Simulation summary

[r2SCAN ΔSCF] monoclinic hafnium oxide (#14), nickel interstitial (Ni_i), charge +2, atom: Hf with 7 O at 2.06 to 2.21 Å and 1 Ni at 2.52 Å, 2.5 Å from the defect (remark: such values missed their lab check, which had only other elements; the frozen core may make Hf's shifts 10 to 20% too large): ΔEB(Hf 4f) relative to the perfect crystal = 0.37 eV, initial-state contribution to the Hf 4f core-level shift relative to the perfect crystal = 0.47 eV, final-state term of the Hf 4f CLS (referenced to the defect-free bulk) = -0.10 eV
[PBEsol ΔSCF on HSE06 geometries] amorphous HfO2 on amorphous In2O3, Hf atom (bonded to 7 O at 2.10 to 2.23 Å; 6.0 Å into the amorphous HfO2 from the interface) in a stack (remark: atoms' shifts narrowly missed their lab check; one small model of the interface; the frozen core made Hf's shifts 21% too large in test molecules): Hf 4f core-level shift with respect to the mean binding energy in the a-HfO2 interior = -0.05 eV, Hf 4f binding energy shift without final-state screening, measured from the average line inside the amorphous HfO2 = -0.03 eV, total minus initial-state Hf 4f core-level shift (both relative to the mean line inside the amorphous HfO2) = -0.02 eV